Simulation summary

Formula & System & Theory & Remark & E(+2/+1) − EV in terms of the 4H-SiC valence band edge [eV] \\
\hline
near-interface O vacancy in SiO2/4H-SiC(11-20) & 4.7 Å into the amorphous SiO2 from interface 2, at a site bonded to 2 Si & r2SCAN meta-GGA & one site in one model; a metastable level in HSE06; not converged with the cell's size; the same calculation in HSE06 missed its lab check & 0.98 \\